Calculated properties

Compound & System & Theory & Remark & Band velocity relative to the undoped band's (corrected for the array's band folding, at the Fermi surface) & Spectral weight kept by the unfolded band (at the Fermi surface) [%] & Share of the band on Si (at the Fermi surface) [%] & Share of the band on the replaced atom before doping (at the Fermi surface) [%] \\
\hline
AlSb (F-43m) with Si on 3.12% of the Sb sites (5.4×10²⁰ cm⁻³) & periodic array of neutral dopants, at the undoped r2SCAN+rVV10 lattice, no spin-orbit coupling & TASK on r2SCAN geometries & not checked against measurements & 0.99 & 98 & 2.6 & 2.7 \\